formula, symmetry, case, functional, remark, result
Fe₂O₉Sr₃Zr, P3̄m1, "neutral O-site vacancy (next to 1 Fe and 1 Zr), 45-atom simulation cell", r2SCAN+rVV10, -, density of states within about 0.4 eV of the Fermi energy 0.112 states/eV per atom; spin polarization near E_F 3.38 %; net spin magnetic moment per cell 25.98 Bohr magnetons; maximum spin magnetic moment on a single atom 3.774 Bohr magnetons
Ga₂MgPd₅, Fmmm, -, DFT (r2SCAN), -, density of states within about 0.4 eV of the Fermi energy 0.342 states/eV per atom
Pt₃Rh, I4/mmm, "Au atom occupying a Rh lattice site, 1 of 8 replaced", DFT (r2SCAN), -, density of states within about 0.4 eV of the Fermi energy 1.531 states/eV per atom
BaIrNiAs2, I-4m2, -, r2SCAN+rVV10, -, density of states within about 0.4 eV of the Fermi energy 0.791 states/eV per atom
Nb3SnS6, P6322, -, mBEEF, -, density of states within about 0.4 eV of the Fermi energy 0.335 states/eV per atom
GaIn₂Zr, P4/mmm, -, OFR2, -, density of states within about 0.4 eV of the Fermi energy 0.424 states/eV per atom
CaLaP₂Pd₅, P4/mmm, "Sr atom occupying a Ca lattice site, 1 of 4 replaced", r2SCAN+SOC, -, density of states within about 0.4 eV of the Fermi energy 0.240 states/eV per atom
NbWMo2Te8, P-6m2, "Sb substituting for Te (site 4 of 4), 1 in 32", HISS, "doubtful: the cells may differ in a second way, such as a distortion that only some of them made, so their differences needn't come from the stated change", density of states within about 0.4 eV of the Fermi energy 0.290 states/eV per atom